DFT results

Calculations on SO2 adsorbate on a substrate-free MoS2 monolayer (molecularly adsorbed at 0.72 per nm²) with r2SCAN+rVV10 yield a shortest nonbonded distance from adsorbate S to surface S of 3.25 Å and a largest change in S-O bond length on adsorption of 0.002 Å.